Simulation summary

Compound	Case	Theory	Remark	Segregation energy from an interstitial site in bulk Cu (negative if bound) [eV]
boron impurity at the CSL Σ5 (310)[001] symmetric tilt boundary in fcc copper	substituting for Cu 1.1 Å from the boundary plane, one solute atom per 0.81 nm²	r²SCAN	this method missed its lab check	-0.79